Computed values

Task: estimate the DFT-HSE06 result for interstitial H near the interface of amorphous ZrO2 on amorphous Al2O3 (1.4 Å into the amorphous Al2O3 from interface 2, bonded to 1 O at charge +1, bonded to 1 Zr at charge -1) (remark: one site in one model; a metastable level; the H stays a proton, with its electrons on the stack's own atoms; this method missed its lab check).
Answer: Fermi level above the amorphous ZrO₂ VBM at which charge states 0 and -1 have equal formation energy 3.38 eV, thermodynamic transition level (0/-1), energy below the conduction band minimum of amorphous ZrO₂ 1.68 eV, Fermi level above the amorphous Al₂O₃ VBM at which charge states 0 and -1 have equal formation energy 3.03 eV and thermodynamic transition level (0/-1), energy below the conduction band minimum of amorphous Al₂O₃ 2.41 eV